First-principles data

r2SCAN+D3(BJ) gives La2Te2S [R-3m] (+1.5% biaxial strain in the (0001) plane) a reciprocal of the direction-averaged inverse hole effective mass of 1.475 m_0, an E$_{strain}$ of 3.018 meV atom⁻¹ and a mean in-plane stress σ$_∥$ (positive = tensile) of 0.901 GPa. optB88-vdW predicts that post-perovskite magnesium metagermanate ((001) plane strained biaxially by -0.5%) has a reciprocal of the direction-averaged inverse hole effective mass of 1.716 m_0. r2SCAN meta-GGA gives Al$_7$P$_4$Sb$_3$ [R3] (ε$_{biax}$ = -3% in the (11$\bar{2}$0) plane, all other strains zero) a reciprocal of the direction-averaged inverse hole effective mass of 0.359 m_0, an E$_{strain}$ of 25.55 meV atom⁻¹ and a mean in-plane stress σ$_∥$ (positive = tensile) of -6.043 GPa. DFT (PBEsol) predicts that KGaBr$_6$ [P1] (remark: doubtful: two programs disagree under PBEsol) has a reciprocal of the direction-averaged inverse hole effective mass of 3.408 m_0. mBJ gives Ba2AlAgO4 [P4/mmm] (remark: doubtful) a reciprocal of the direction-averaged inverse hole effective mass of 1.216 m_0. DFT (PBEsol) gives LaSc$_3$O$_6$ [Imm2] ((010) plane strained biaxially by +1%) a reciprocal of the direction-averaged inverse hole effective mass of 1.078 m_0, an E$_{strain}$ of 2.330 meV atom⁻¹ and a mean in-plane stress σ$_∥$ (positive = tensile) of 3.248 GPa. vdW-DF-cx predicts that Au2MgSiSeTe3 [P1] has a reciprocal of the direction-averaged inverse hole effective mass of 0.745 m_0. DFT (PBEsol) predicts that CdZrSi$_2$O$_7$ [C2] has a reciprocal of the direction-averaged inverse hole effective mass of 2.067 m_0. GLLB-SC gives Cd$_3$Zn$_5$S$_4$Se$_4$ [P3m1] a reciprocal of the direction-averaged inverse hole effective mass of 0.440 m_0. DFT-LDA predicts that C$_{10}$H$_4$N$_4$S$_4$ [P2$_1$/c] (pressurized to 2 GPa) (remark: doubtful) has a reciprocal of the direction-averaged inverse hole effective mass of 1.094 m_0. r2SCAN-L predicts that RbAg$_2$AuS$_2$ [C2/c] has a reciprocal of the direction-averaged inverse hole effective mass of 0.651 m_0. BEEF-vdW gives LaTaN$_2$O [P4mm] (remark: doubtful) a reciprocal of the direction-averaged inverse hole effective mass of 1.123 m_0. HSE06+D3 predicts that C$_2$H$_6$Zn [P2$_1$/c] (remark: doubtful) has a reciprocal of the direction-averaged inverse hole effective mass of 1.936 m_0. DFT (PBEsol) predicts that CsTlSe [P4/nmm] (remark: doubtful) has a reciprocal of the direction-averaged inverse hole effective mass of 1.219 m_0. LAK predicts that Ba3Lu2O6 [I4/mmm] (remark: doubtful: the cell isn't fully relaxed) has a reciprocal of the direction-averaged inverse hole effective mass of 1.737 m_0. rVV10 gives C$_{20}$H$_{16}$Br$_2$ [P$\bar{1}$] (pressurized to 6 GPa) (remark: doubtful: the cell isn't fully relaxed) a reciprocal of the direction-averaged inverse hole effective mass of 1.709 m_0. WC gives Sc$_2$CuAgO$_4$ [C2/m] a reciprocal of the direction-averaged inverse hole effective mass of 1.399 m_0. DFT (PBEsol) gives Pb2FeH6 [Fm-3m] a reciprocal of the direction-averaged inverse hole effective mass of 0.652 m_0, a polycrystalline shear modulus in the Voigt-Reuss-Hill approximation of 11.61 GPa, a Hill Young's modulus E$_H$ of 32.65 GPa, a C11 of 101.9 GPa and a C12 of 36.50 GPa. rVV10 gives Sr$_3$Sb$_2$O$_4$Te$_2$ [R$\bar{3}$m] a reciprocal of the direction-averaged inverse hole effective mass of 0.250 m_0. OFR2 gives titanium dichloride (TiCl$_2$) [Fmm2] ((010) plane strained biaxially by +0.5%) (remark: doubtful) a reciprocal of the direction-averaged inverse hole effective mass of 0.888 m_0. DFT-LDA gives YScGaN$_3$ [Imm2] (pressurized to 10 GPa) a reciprocal of the direction-averaged inverse hole effective mass of 0.468 m_0. BEEF-vdW gives CuZnGaSe$_3$ [Cc] a reciprocal of the direction-averaged inverse hole effective mass of 0.157 m_0. r2SCAN meta-GGA predicts that ScAgCr$_2$O$_8$ [I$\bar{4}$m2] has a reciprocal of the direction-averaged inverse hole effective mass of 2.184 m_0. DFT (PBEsol) predicts that Cs$_2$PdS$_2$ [Immm] (using the Cs$_2$PdSe$_2$ cell parameters) (remark: doubtful) has a reciprocal of the direction-averaged inverse hole effective mass of 1.393 m_0. HSE06+D3 gives C$_5$FeO$_5$ [C2/c] (remark: doubtful) a reciprocal of the direction-averaged inverse hole effective mass of 6.818 m_0. DFT-LDA predicts that HfSn$_4$Se$_{10}$ [P$\bar{3}$m1] ((0001) plane strained biaxially by +0.5%) has a reciprocal of the direction-averaged inverse hole effective mass of 0.687 m_0. DFT (PBEsol) gives monoclinic aluminum niobate (-0.8% uniaxial deformation along [010]) a reciprocal of the direction-averaged inverse hole effective mass of 2.788 m_0, an E$_{strain}$ of 0.729 meV atom⁻¹ and a longitudinal stress in uniaxial tension (+) or compression (−) of -2.257 GPa. r2SCAN+D3(BJ) gives C$_{40}$H$_{24}$S$_2$ [P$\bar{1}$] (pressurized to 2 GPa) a reciprocal of the direction-averaged inverse hole effective mass of 0.717 m_0. r2SCAN meta-GGA predicts that MgAg$_2$GeSe$_4$ [P1] has a reciprocal of the direction-averaged inverse hole effective mass of 0.348 m_0, a median optical transition energy of 4.492 eV and a ΔE relative to the I$\bar{4}$ configuration of 20.20 meV atom⁻¹. TASK predicts that Al3B3P4As2 [P3m1] has a reciprocal of the direction-averaged inverse hole effective mass of 0.370 m_0. DFT-LDA gives C$_{14}$H$_{24}$Sn$_2$ [C2/m] (remark: doubtful) a reciprocal of the direction-averaged inverse hole effective mass of 2.215 m_0. DFT (PBEsol) predicts that silver thiophosphate (Ag$_3$PS$_4$) [Pmn2$_1$] has a reciprocal of the direction-averaged inverse hole effective mass of 0.776 m_0.